DFT results

At the r2SCAN on HSE06 geometries level, Nb incorporated on the Si sublattice in β-trisilicon tetranitride (Q = 0, S = 1/2, point group ~Cs) shows a total nitrogen spin population of 0.20 electrons, a total niobium spin population of 0.69 electrons and a total silicon spin population of 0.10 electrons. At the r2SCAN on HSE06 geometries level, a N–Nb defect pair (N_O–Nb_Zr) in monoclinic zirconium oxide (P2₁/c) (net charge -1, electron spin 1/2, host O site with 4 bonds to Zr averaging 2.21 Å, symmetry close to C1) shows a total nitrogen spin population of 0.01 electrons, a total niobium spin population of 0.73 electrons, a total oxygen spin population of 0.17 electrons and a total zirconium spin population of 0.10 electrons. According to PBEsol on HSE06 geometries, a N–Si defect pair (N_O–Si_Y) in cubic yttrium(III) oxide (Ia3̄) (net charge -1, electron spin 1/2, host Y site with 6 bonds to O averaging 2.28 Å, symmetry close to C1) (remark: this charge is never the stable one) has a total nitrogen spin population of 0.00 electrons, a total oxygen spin population of 0.39 electrons, a total silicon spin population of 0.01 electrons and a total yttrium spin population of 0.60 electrons.